Crystal	Space group	Method	Density of states within about 0.4 eV of the Fermi energy [states/eV per atom]
hexagonal TaRuN2	P-6	DFT (r2SCAN)	0.637